crystal, symmetry, method, E_AFM − EFM (RPA) [meV per magnetic atom], J_RPA for the M–X–M superexchange path [meV]
orthorhombic LaFeO3, Pnma, the RPA on the spins' coupling (on r2SCAN+U's orbitals), -210, -35.0